Computed values

formula  symmetry  functional  one-dimensional rms displacement of Sr atoms at 298 K [Å]  one-dimensional rms displacement of Hf atoms at 298 K [Å]  one-dimensional rms displacement of B atoms at 298 K [Å]  one-dimensional rms displacement of O atoms at 298 K [Å]
Sr$_{7}$Hf(BO$_{3}$)$_{6}$  R-3  r²SCAN  0.096  0.069  0.085  0.109